Crystal & Symmetry & Case & Method & Result \\
\hline
SrGeF & - & (11-20) film, ≈8-Å-thick layer, indices in the ordered crystal's lattice basis & GGA-PBEsol & electron affinity 2.93 eV \\
tetragonal Pd$_9$Cu$_2$Bi & P4/mmm & substitutional Au on the Pd site (site 2 of 4), 1-in-18 replacement & HSE & density of states within about 0.4 eV of the Fermi level 0.485 states/eV per atom \\
tetragonal Ca$_2$Cu$_4$Si$_3$P & P4mm & substitutional C on the P site, 1-in-4 replacement & GGA-PBEsol & density of states within about 0.4 eV of the Fermi level 0.275 states/eV per atom \\
trigonal Al$_2$WO$_6$ & P$\bar{3}$1m & - & HSE & calculated widest gap near the Fermi level 3.317 eV; calculated gap between filled and empty levels 3.317 eV \\